First-principles data

When CoNbW (Fddd) is calculated with r²SCAN, the lightness in the CIE L*a*b* color space is 81, the redness (a*) is 0.00, the color parameter b* is 2 and the CIELAB chroma C* is 2. We ran r²SCAN on Cu4La3Si4 (Immm) and found that its (ρλ)_max (worst transport axis) is 47.8 ×10⁻¹⁶ Ω m². We ran HSE06 on Ra2SrCl6 (Immm) and found that its calculated E_gap is 6.47 eV. When Pr3Ag4Sn4 (Immm) is calculated with r²SCAN, the occupation n_5d per Pr atom is 2.2, the band center ε_5d − EF of occupied Pr states is -2.02 eV, the occupation n_4d per Ag atom is 9.8, the band center ε_4d − EF of occupied Ag states is -5.06 eV, the occupation n_5s per Sn atom is 1.4 and the band center ε_5s − EF of occupied Sn states is -7.57 eV. We ran r2SCAN+U on Ca2MnAlO5 (Ima2) and found that its log-log slope of magnetic moment versus volume is 0.17 and its bulk modulus −V(∂P/∂V) is 141 GPa. When Cu2MgPd2 (C2/m) is calculated with r²SCAN, the mean Mg Bader volume is 5.3 Å³, the mean Pd Bader volume is 18.7 Å³ and the mean Cu Bader volume is 13.5 Å³. When Cl6FK3Mg2 (I4/mmm) is calculated with r2SCAN+rVV10, the mh (∥ ab) is 6.1 m_0 and the hole eff. mass (c direction) is 3.5 m_0. We ran r2SCAN+rVV10 on Y3Sb2As (P-3m1) and found that its (ρλ)_max (worst transport axis) is 71.9 ×10⁻¹⁶ Ω m². We ran r²SCAN on Pd3Sn (Pmmn) and found that its interband part of Im ε(ω) at a photon energy of 0.5 eV is 42, its interband part of Im ε(ω) at a photon energy of 0.75 eV is 23, its interband part of Im ε(ω) at a photon energy of 1 eV is 25, its interband part of Im ε(ω) at a photon energy of 1.25 eV is 20, its interband part of Im ε(ω) at a photon energy of 1.5 eV is 16 and its interband part of Im ε(ω) at a photon energy of 2 eV is 14. When Au2NiZn3Zr3 (P-62m) is calculated with r²SCAN, the incompressibility is 139 GPa. When B2Ba2O6V (C2/m) is calculated with r2SCAN+U, the effective mass of electrons at an angle of 23° to [101] is 0.70 m_0, the electron effective mass along b is 1.6 m_0 and the effective mass of electrons at an angle of 2° to [10−1] is 3.3 m_0. We ran r²SCAN on Au4BaLa3 (Pm) and found that its wavelength of the reflectance dip is 420 nm and its R at the reflectance dip is 29 %. We ran r²SCAN on Ir2MgSc (Fm-3m) and found that its C11 is 257 GPa, its C12 is 125 GPa and its C44 is 93.3 GPa. We ran r²SCAN on NiRh2Si (Fm-3m) and found that its interband part of Im ε(ω) at a photon energy of 3 eV is 15 and its interband part of Im ε(ω) at a photon energy of 5 eV is 6.4. We ran r2SCAN+rVV10 on C30H26N12S2 (P-1) and found that its electron effective mass at 3° from the normal to the ac plane is 35 m_0. We ran r2SCAN+U+rVV10 shifted to the HSE06 gap on MnO2 (R-3m) and found that its long-wavelength refractive index is 2.49, its high-frequency dielectric constant ε∞ is 6.18, its index of refraction at 589 nm is 2.64, its long-wavelength birefringence is 0.510, its birefringence at 589 nm is 0.584 and its Abbe value is 13. In the lab, MnO2 (phase not stated) shows a refractive index of 2.4. When HfO8Si2Ti (I-4m2) is calculated with r²SCAN, the magnitude of the Ti quadrupole coupling constant is 18.5 MHz and the highest zero-field quadrupole resonance frequency of the Ti nuclei is 3.97 MHz. When CsAcNb2O7 (P4/mmm) is calculated with r²SCAN, the mean Cs Bader volume is 34.6 Å³, the mean Ac Bader volume is 19.5 Å³, the mean Nb Bader volume is 9.4 Å³ and the mean O Bader volume is 14.8 Å³. We ran r2SCAN+U on Zn2Cr3O8 (P63mc) and found that its conduction-band effective mass is 4.60 m_0. We ran HSE06 on AlGaInSb3 (Imm2) and found that its calculated minimum direct energy gap is 0.95 eV, its calculated SOC-corrected band gap is 0.71 eV and its calculated lowest direct energy gap with spin–orbit effects is 0.71 eV. We ran r²SCAN on NbFeNiRu (Pmmm) and found that its local magnetic moment on Nb is -0.33 Bohr magnetons, its local magnetic moment on Fe is 2.72 Bohr magnetons, its local magnetic moment on Ni is 0.19 Bohr magnetons and its local magnetic moment on Ru is 0.31 Bohr magnetons. When BDyNi4 (P6/mmm) is calculated with r²SCAN, the elastic shear modulus is 84.9 GPa, the E is 220 GPa, the ν is 0.29, the ρ is 9.36 g cm⁻³, the bulk modulus −V(∂P/∂V) is 177 GPa and the A^U is 0.05. We ran r²SCAN on HfNbZn (Amm2) and found that its plasma frequency is 3.33 eV, its root-mean-square Fermi velocity is 2.90 ×10⁵ m/s, its ρλ is 14.0 ×10⁻¹⁶ Ω m², its lowest plasma frequency ωp is 2.41 eV, its maximum plasma energy ħω_p is 4.32 eV and its resistivity × MFP along the best axis is 9.00 ×10⁻¹⁶ Ω m². We ran r²SCAN on Al3PtSi2Zr3 (P-62m) and found that its electric field gradient Vzz at Zr is 1.31 ×10²¹ V/m², its EFG asymmetry parameter η at the Zr site is 0.60, its magnitude of the Zr quadrupole coupling constant is 5.57 MHz, its highest zero-field quadrupole resonance frequency of the Zr nuclei is 1.58 MHz, its electric field gradient Vzz at Al is -1.52 ×10²¹ V/m² and its EFG asymmetry parameter η at the Al site is 0.29. We ran r²SCAN on Y5Pt6 (Cmmm) and found that its electronic density of states at the Fermi level N(EF) is 0.57 per eV per atom. When Mg3Pd3Zn2 (Immm) is calculated with r²SCAN, the Bader partial charge averaged over Mg sites is 1.58 e, the Bader partial charge averaged over Pd sites is -1.51 e and the Bader partial charge averaged over Zn sites is -0.09 e. We ran HSE06 on C9H12O8Zn (P-1) and found that its calculated E_gap is 3.61 eV. We ran HSE06 on MnFeSe2 (P-4m2) and found that its calculated E_gap is 1.95 eV. When CsFH (I4/mmm) is calculated with r2SCAN + SOC, the r2SCAN gap with SOC is 6.14 eV. When La2AuTe4 (P21/m) is calculated with r2SCAN+rVV10, the total DOS at the Fermi energy calculated with SOC is 0.13 per eV per atom. We ran HSE06 on AcNiTcO6 (P312) and found that its calculated E_gap is 1.27 eV. When Cl6LiNbRb2 (C2/m) is calculated with r2SCAN+rVV10, the electric field gradient Vzz at Li is 0.017 ×10²¹ V/m², the EFG asymmetry parameter η at the Li site is 0.89, the magnitude of the Li quadrupole coupling constant is 0.017 MHz and the highest zero-field quadrupole resonance frequency of the Li nuclei is 0.009 MHz.